## diamond cubic Si (Fd-3m), N on Si's site next to N on Si's site, charge 0, D3d symmetry
PBEsol at r²SCAN's lattice results
mean distance from N to 3 Si neighbours (for the other of the defect's two N, 64-site cell, one k-point): 1.837 Å
mean distance from N to 3 Si neighbours (for one of the defect's two N, 64-site cell, one k-point): 1.837 Å